{"formula": "(110) ordered Sc0.75In0.25N surface", "sg": "P4/mmm", "case": "11.4 Å film", "xc": "r²SCAN+D3(BJ)-ATM", "ionization energy [eV]": 4.04}
{"formula": "(11-20) CsRbTiF6 surface", "sg": "P3m1", "case": "12.1 Å film", "xc": "DFT-PBE", "ionization energy [eV]": 7.75}
{"formula": "In2Al2N3As", "sg": "Cm", "case": "(010) surface, 8.8 Å film", "xc": "DFT (LDA)", "ionization energy [eV]": 5.19}
{"formula": "diaspore (HAlO2)", "sg": "Pnma", "case": "(010) surface, 4.3 Å film", "xc": "DFT-PBEsol", "ionization energy [eV]": 8.51}
{"formula": "(010) GeSi2N4 surface", "sg": "P21/m", "case": "7.4 Å film", "xc": "DFT (LDA)", "ionization energy [eV]": 6.21}
{"formula": "Ga6Se5S", "case": "arsenic incorporated on the selenium sublattice (site 5 of 5) in a sheet, 1 in 15", "xc": "DFT-PBE", "ionization energy [eV]": 5.52}
{"formula": "(110) silicon-I surface", "case": "7.7 Å film, hydrogen-capped", "xc": "DFT-PBEsol", "ionization energy [eV]": 4.73}
{"formula": "SnO2 (tin dioxide)", "sg": "P3221", "case": "(0001) surface, 10.4 Å film", "xc": "HSE06@PBE", "ionization energy [eV]": 8.70, "observed": "SnO2 (P42/mnm): ionisation energy 7.9 eV (valence band maximum relative to vacuum)"}
{"formula": "LiMnPO4", "sg": "I-4", "case": "(100) surface, 12.1 Å film", "xc": "DFT (LDA)", "ionization energy [eV]": 5.72}
{"formula": "ScAlN2", "sg": "I41/amd", "case": "(001) surface, 8.3 Å film", "xc": "BLYP", "ionization energy [eV]": 3.57}
{"formula": "(010) BaGa2As2 surface", "sg": "P21/c", "case": "9.9 Å film", "xc": "HSE06@PBE", "ionization energy [eV]": 3.69}
{"formula": "(010) baddeleyite-type TaNO surface", "case": "10.1 Å film", "xc": "r²SCAN+D3(BJ)-ATM", "ionization energy [eV]": 3.17}
{"formula": "BaSeS", "sg": "Cc", "case": "(010) surface, 9.9 Å film", "xc": "HSE06@PBE", "ionization energy [eV]": 4.99}
{"formula": "GaAs (gallium arsenide)", "case": "(10-10) thin film, about 10 Å thick, with Sb for the outermost As", "xc": "DFT-PBE", "ionization energy [eV]": 4.08}
{"formula": "AlSb", "sg": "F-43m", "case": "(110) surface, 13.2 Å film", "xc": "PBE+D3(BJ)", "ionization energy [eV]": 4.84, "observed": "ionisation energy 5.22 eV (single crystal, (110) face, 2e+17 carriers per cm³, 300 K, p-type, photoemission threshold)"}
{"formula": "BiSeI", "sg": "Pnma", "case": "(010) surface, 4.2 Å film", "xc": "DFT-PBE", "ionization energy [eV]": 6.00, "observed": "BiSeI (Pnma): ionisation energy 6.3 eV (approximate, BiOI contamination on sample surface)"}
{"formula": "TiSnS4", "case": "(110) thin film, about 8 Å thick (on the ordered crystal's own axes), with Te for the outermost S", "xc": "hybrid DFT (HSE06)", "ionization energy [eV]": 6.00}
{"formula": "ordered MoS1.5Se0.5", "sg": "C2/m", "case": "atomically thin sheet, 2 layers", "xc": "DFT (r2SCAN)", "ionization energy [eV]": 5.84}
{"formula": "(11-20) Li2Ag2Cl3Br surface", "sg": "R3m", "case": "7.6 Å film", "xc": "revPBE+D3(BJ)", "ionization energy [eV]": 5.96}
{"formula": "SnGeBi2Sb2Te8", "case": "atomically thin sheet", "xc": "DFT-PBE", "remark": "doubtful", "ionization energy [eV]": 4.48}
{"formula": "(11-20) ordered Ga0.25Al0.75N surface", "sg": "P3m1", "case": "4.7 Å film", "xc": "DFT-PBE", "ionization energy [eV]": 5.39}
{"formula": "(10-10) wurtzite silicon carbide surface", "case": "16.0 Å film, hydrogen-capped", "xc": "DFT-PBEsol", "ionization energy [eV]": 4.91}
{"formula": "(11-20) ordered In0.5Al0.5N surface", "sg": "P3m1", "case": "5.0 Å film", "xc": "PBE+D4", "ionization energy [eV]": 5.13}
{"formula": "M-type LuTaO4", "sg": "C2/c", "case": "(010) surface, 5.4 Å film", "xc": "DFT-PBE", "ionization energy [eV]": 7.14}